{"compound": "SiH3 coadsorbed with acac on Ru(10-15) (acac preadsorbed at 1.8 nm⁻²)", "system": "1.69 nm² cell, acac: acetylacetonate", "method": "r²SCAN+rVV10//rev-vdW-DF2", "remark": "the same calculation in rev-vdW-DF2 missed its lab check on clean surfaces", "reaction energy of formation from gaseous SiH4 and gaseous H2 [eV]": -3.22}
{"compound": "surface reaction (CH3)3CNH2_ads → (CH3)3CNH_ads + H_ads on Mo(110) with 10.7 × 10¹⁴ cm⁻² of preadsorbed O", "system": "in-plane cell area 1.12 nm²", "method": "harmonic transition-state theory on optB88-vdW//rev-vdW-DF2", "remark": "the same calculation in rev-vdW-DF2 missed its lab check on clean surfaces' barriers; the layer has a lower arrangement that the search missed; the barrier may be too high, as the path starts above the reactants' lowest state; the layer rearranges into a higher form than its reference, and a lower one may exist; may be too fast, as any rise to the separated fragments isn't counted", "log10 k_fwd (s⁻¹) at 200 °C": -0.5, "log10 k_fwd (s⁻¹) at 300 °C": 1.8, "log10 k_fwd (s⁻¹) at 400 °C": 3.5}
{"compound": "orthorhombic Hf0.5Zr0.5O2 between TiN(111) electrodes with 5.6 more O per nm²", "system": "Ti atom (bonded to 3 N at 2.07 to 2.13 Å and 2 O at 2.13 to 2.20 Å; 2.1 Å from the defect's centre; in the electrode's outer plane that the polarization points towards) at an O vacancy (1.5 Å outside the electrode's outer plane that the polarization points towards) in a stack", "method": "PBEsol ΔSCF on r²SCAN geometries", "remark": "atoms' shifts narrowly missed their lab check; one small model of the interface; the oxide has a head-to-head domain wall; includes a wider rearrangement of the stack; atoms move off their sites", "Ti 2p3/2 BE (vs. EF, calibrated to one measured line) [eV]": 455.06, "ΔEB(Ti 2p) relative to the electrode-interior average without the defect [eV]": -0.54, "Ti 2p ΔBE (initial-state part, ref. mean BE inside the electrode without the defect) [eV]": -0.44, "final-state contribution to the Ti 2p core-level shift relative to the mean line inside the electrode without the defect [eV]": -0.10}
{"compound": "an extra Ga atom in amorphous ZrO2", "system": "charge +1, Fermi level at mid-gap, mean over cells' lowest sites", "method": "HSE06 on r²SCAN geometries", "remark": "not checked against measurements; a learned potential made the glass", "solution energy relative to a free Ga atom [eV]": -2.48}
{"compound": "hydroxylated monoclinic (-111) HfO2 with surface densities of 2.3 × 10¹⁴ cm⁻² terminal OH, 2.3 × 10¹⁴ cm⁻² bridging OH and 2.3 × 10¹⁴ cm⁻² H2O", "system": "Cl atom (bonded to Hf of the surface; accepting an H bond from O; Cl-surface Hf 2.56 Å) of reacted Si2Cl6 (split into Cl4Si2 (on O) and 2 × Cl (on Hf)), adsorbate coverage of 0.76 per nm²", "method": "HSE06 ΔSCF on r²SCAN+rVV10 geometries", "remark": "not checked against measurements; other products may be lower", "Cl 2p3/2 binding energy shift relative to Cl bonded to Si in gas-phase Si2Cl6 [eV]": -3.85}
{"compound": "zinc-blende ZnSe", "system": "Nb atom occupying a Zn lattice site", "method": "HSE06", "zero-phonon line energy E_ZPL for capture of an electron by the defect with charge +2 [eV]": 2.02, "Franck–Condon shift for electron capture at charge +2 [eV]": 0.29, "mean energy of the phonons coupled to electron capture by a center of charge +2 [meV]": 25, "S (Huang–Rhys, lower bound) for e⁻ capture at q = +2": 11.7, "configuration-coordinate crossing-point barrier for electron capture by the +2 charge state [eV]": 2.57, "photoluminescence peak energy for radiative recombination of a conduction-band electron with the defect in charge state +2 [eV]": 1.73}
{"compound": "lithium tantalum oxide (LiTaO3)", "space_group": "No. 161", "system": "LiNbO3 prototype, isotropic in-plane tensile strain in (0001), out-of-plane dimension relaxed", "method": "r2SCAN", "smallest elastic wave modulus when biaxially strained by 4% [GPa]": 68.3, "smallest elastic wave modulus when biaxially strained by 6% [GPa]": 13.7}
{"compound": "gas-phase protonolysis Rh(acac)(cod) + H2O2 → Rh(OOH)(cod) + Hacac", "system": "Hacac: acetylacetone (enol), acac: acetylacetonate, cod: 1,5-cyclooctadiene", "method": "collision-limit rate theory on PW6B95-D3(BJ)//ωB97X-D3(BJ)", "remark": "the same calculation in ωB97M-V missed its lab check on rates; no saddle was found, and the real rate may be far lower; a second search found a slower path, over a saddle", "upper limit to log₁₀ k at 100 °C (high-pressure limit, k in cm³ molecule⁻¹ s⁻¹)": -21.1, "upper limit to log₁₀ k at 200 °C (high-pressure limit, k in cm³ molecule⁻¹ s⁻¹)": -18.3, "upper limit to log₁₀ k at 300 °C (high-pressure limit, k in cm³ molecule⁻¹ s⁻¹)": -16.4, "upper limit to log₁₀ k at 400 °C (high-pressure limit, k in cm³ molecule⁻¹ s⁻¹)": -15.1}
{"compound": "tantalum nitride (Ta4N5)", "space_group": "No. 87", "system": "carbon trapped by the nitrogen vacancy, most stable of the inequivalent N sites, C next to 5 Ta, N vacancy formation counted, references diamond and pure N", "method": "RPBE on rescaled r²SCAN geometries", "remark": "not checked against measurements", "solution energy without ZPE correction [eV]": 0.86}
{"compound": "gallium arsenide (GaAs)", "space_group": "No. 216", "system": "Be_Ga at the Ga core of the vacancy-type Frank partial dislocation, b = 1/3⟨111⟩, line direction ⟨110⟩, stacking fault on (111), lowest-energy core structure found, one defect per 16.0 Å of dislocation line", "method": "r2SCAN", "shortest interatomic distance to Be at the core in charge state -1 [angstrom]": 2.19, "Löwdin charge on Be at the dislocation core in charge state -1 [e]": 1.38, "core-centre distance of the minimum-energy site, charge -1 [angstrom]": 2.4, "ΔV/V (Voronoi) of its most favorable site in the clean core (q = -1) [%]": -3.2}
{"compound": "wurtzite AlN", "system": "Sb atom occupying a N lattice site, net spin moment: 1 μB for charge +1, 0 μB for charge 0", "method": "HSE06", "remark": "such energies were too low in their lab check", "vertical optical emission energy, conduction band to defect, charge +1 before capture [eV]": 2.85, "vertical photoionization energy for electron emission from charge state 0 [eV]": 4.33, "classical (Franck-Condon) emission energy for radiative hole capture at charge 0 [eV]": 1.26, "vertical photoionization energy for hole emission from charge state +1 [eV]": 2.74}
{"compound": "the third transition state in the aqueous cleavage of the Si-N bond of Si(NHSiH3)(NH2)2-NH2 (a cluster model of silicon nitride) by HF with HCl", "system": "3 further explicit waters, etchant at 1 mol/L, its parts already together, associative path; at this point: 2 H transfers", "method": "B3LYP-D4/C-PCM", "Si–N_LG distance (LG: leaving group) [angstrom]": 1.987, "magnitude of the imaginary wavenumber [cm^-1]": 929}
{"compound": "single As vacancy near where HfO2 meets the In-terminated (001) face of InAs", "system": "distance into InAs from interface 1 of 8.1 Å, interface 1 being the upper (001) face of InAs with cation termination, against HfO2, neighbours 4 In", "method": "HSE06", "remark": "one site in one model", "net spin magnetic moment in charge state -2 [μ_B]": 1, "d_min(In–In) across the vacancy, q = -2 [angstrom]": 3.07, "largest atomic Hirshfeld spin population, on In, charge state -2 [μ_B]": 0.14}
{"compound": "amorphous InGaZnO_x (In/Ga/Zn molar ratio 3/1/1)", "system": "O atom (bonded to 2 In and 2 Zn; 2.88 Å from the defect) at an O vacancy holding two H (charge 0; as two H on metals; the missing O was bonded to 3 In and 1 Zn; nearest metals In at 2.1 Å, In at 2.1 Å, Zn at 2.3 Å, In at 2.5 Å and Zn at 2.9 Å)", "method": "HSE06 on r²SCAN geometries", "remark": "such values missed their lab check; a learned potential made the glass", "¹⁷O quadrupole coupling C_Q (eQV_zz/h) [MHz]": 2.86}
{"compound": "β-Si3N4(10-10) with 4.5 NH2 and 4.5 NH per nm²", "system": "etch step (*N)SiF3 + HF(g) + HF(g) → *NH + HF(g) + SiF4(g) (HF breaking the last Si-N back bond, with a second HF as the proton's relay; once the site has reacted with 2 HF; the site also has a dative bond to *NH2), 1.32 nm² cell", "method": "r²SCAN+rVV10", "remark": "not checked against measurements", "E(separated products) − E(separated reactants) [eV]": -0.42}
{"compound": "adsorbate-free anatase TiO2(101)", "system": "reaction TiCl4 → TiCl3* + Cl* (dissociative adsorption), in-plane supercell area of 1.16 nm²", "method": "r²SCAN+rVV10", "Δμ⊥ of the cell (outward), products adsorbed relative to the surface before the step [e Å]": -0.39}